At the r2SCAN+D4 level, Zn<sub>2</sub>In<sub>3</sub>GaO<sub>8</sub> (space group R-3m) shows a theoretical energy band gap of 2.10 eV.
At the r²SCAN level, Ag<sub>2</sub>CdGeSe<sub>2</sub>S<sub>2</sub> (space group C2) shows a ΔE<sub>f</sub> of -0.41 eV atom⁻¹.
According to HISS, Cu<sub>2</sub>GeTe<sub>3</sub> (space group Imm2) ([001] axis strained uniaxially by -0.75%) has a volume per atom of 26.7 Å3/atom.
At the r2SCAN+rVV10 level, gamma′-Ni<sub>3</sub>Al (+0.8% equibiaxial strain in (001)) shows a net magnetic moment μ of 0.22 μB/atom. Experimentally, unstrained Ni3Al (Pm-3m) has a saturation moment per atom of 0.0563 μB (magnetization measurement).
According to GGA-PBEsol, NaScCdH6 (space group P-6) (remark: without LO-TO splitting) has a highest phonon wavenumber at q = 0 (without LO–TO splitting) of 1345 cm-1.
According to r²SCAN, CrNi2Ag (space group P4/mmm) has a cell parameter a of 2.588 angstrom, a c of 7.335 angstrom, a calculated density of 9.372 g/cm^3, an average nearest-neighbor distance of 2.483 angstrom, a shortest Ag–neighbor distance in the first coordination shell of 2.588 angstrom and a longest Ag–X distance (X = first-shell neighbor) of 2.742 angstrom.
According to GGA-PBEsol, InAl<sub>3</sub>N<sub>3</sub>As (space group R3m) has a volume per atom of 14.2 Å3/atom.
According to SevenNet-l3i5 (machine-learned potential), Ti<sub>6</sub>FeRuRh<sub>4</sub> (space group I4/mmm) (remark: doubtful: it relaxed to a cell whose proportions differ from the given one's by over 8%) has a bulk modulus of 177 GPa.
At the HSE level, Sr<sub>3</sub>CaRu<sub>4</sub>P<sub>4</sub> (space group I4mm) shows a volume per atom of 23.6 Å3/atom.
At the WC level, Ta<sub>2</sub>AsPO<sub>10</sub> (space group P-4m2) (remark: doubtful: it includes the strain energy of another functional's geometry) shows a mixing enthalpy with respect to P4/nmm TaPO<sub>5</sub> and P4/nmm TaAsO<sub>5</sub> of 13.93 meV atom⁻¹.
According to LDA, In<sub>2</sub>AlGaSSe<sub>3</sub> (space group Cm) has a bulk modulus of 31 GPa.
According to HSE06+D3(BJ), BiSbTe2S (space group P2/m) has a volume per atom of 28.6 Å3/atom.
At the GAM level, SnGe (space group R-3m) shows a volume per atom of 32.4 Å3/atom.
At the r²SCAN level, hexagonal Be<sub>3</sub>N<sub>2</sub> shows a Voigt–Reuss–Hill shear modulus of 186.5 GPa, a modulus of elasticity (Hill average) of 436.2 GPa, an elastic tensor component C<sub>11</sub> of 492.8 GPa, an elastic tensor component C<sub>12</sub> of 125.8 GPa and an elastic tensor component C<sub>13</sub> of 75.58 GPa.
According to LDA, Mg<sub>4</sub>ZnSe<sub>2</sub>Te<sub>3</sub> (space group R3m) has a ΔE<sub>f</sub> of -0.81 eV atom⁻¹.
According to LDA, CsSbCl<sub>6</sub> (space group R-3) has a ΔE<sub>f</sub> of -1.32 eV atom⁻¹.
At the r²SCAN level, ZrAgCu (space group P-6m2) shows a mean density of states in a window of roughly ±0.2 eV centred on E<sub>F</sub> of 0.648 states/eV per atom, an average v<sub>F</sub> of 4.681 10⁵ m/s, a free-carrier plasma energy averaged over all directions of 4.949 eV, a free-carrier plasma energy in the ab plane of 4.585 eV, a c-axis Drude plasma frequency of 5.606 eV and a ρ<sub>0λ</sub> averaged over transport directions of 10.72 10⁻¹⁶ Ω m².
According to GGA-PBEsol, NaCuS (space group F-43m) (remark: without LO-TO splitting) has a highest phonon wavenumber at q = 0 (without LO–TO splitting) of 298 cm-1.
At the DD-r2SCANH level, GaScIn2N4 (space group Cm) (-2% biaxial strain in the (100) plane) shows a theoretical min. direct gap of 3.039 eV.
At the PET-OMat-S (machine-learned potential) level, V<sub>2</sub>CIn (space group P6<sub>3</sub>/mmc) (remark: without LO-TO splitting) shows a highest phonon wavenumber at q = 0 (without LO–TO splitting) of 658 cm-1.
According to HSE06+D3, YClBr2 (space group C2/m) (+1.5% biaxial strain in the (001) plane) has a lowest optical-branch frequency at the BZ center (negative for an imaginary mode) of 38.51 cm-1.
According to r2SCAN+D3(BJ), AsSCl (space group P63mc) has a lowest optical-branch frequency at the BZ center (negative for an imaginary mode) of 26.49 cm-1.
At the HSEsol level, ScZn<sub>2</sub> (space group Fd-3m) shows a mean density of states in a window of roughly ±0.4 eV centred on E<sub>F</sub> of 0.592 states/eV per atom.
According to GGA-PBEsol, Hf<sub>4</sub>NbWAl<sub>6</sub> (space group C2/m) has a volume per atom of 17.4 Å3/atom.
At the BLYP level, Ba<sub>2</sub>SH<sub>2</sub> (space group P-3m1) (at a pressure of 8 GPa) shows a static ε<sub>r</sub> of 9.3.
According to r²SCAN, Cu<sub>2</sub>AgC<sub>3</sub>N<sub>3</sub>S<sub>3</sub> (space group Cm) has a volume per atom of 18.6 Å3/atom.
According to SCAN+rVV10, BaRh<sub>2</sub>Sn (space group R-3m) has a ΔE<sub>f</sub> of -0.49 eV atom⁻¹.
At the HSE level, Ga3Sb2 (space group P-3m1) (remark: doubtful: it includes the strain energy of another functional's geometry) shows a ΔE<sub>f</sub> of 0.03 eV atom⁻¹.
According to rVV10, InGaSe<sub>3</sub> (space group P2<sub>1</sub>/m) (remark: doubtful: the gap is so narrow that the bands may be inverted) has an average electron effective mass of 0.10 m₀.
At the GGA-PBEsol level, Zn<sub>4</sub>SeS<sub>2</sub>Te (space group Cm) ([100] axis strained uniaxially by +1.2%) shows a lowest optical-branch frequency at the BZ center (negative for an imaginary mode) of 48.74 cm-1.
According to r²SCAN, AlBP<sub>2</sub> (space group P3m1) (at a pressure of 2.5 GPa) has a volume per atom of 15.6 Å3/atom.
According to r²SCAN, KNbTe<sub>2</sub> (space group P6<sub>3</sub>/mmc) has a theoretical energy band gap of 0.76 eV.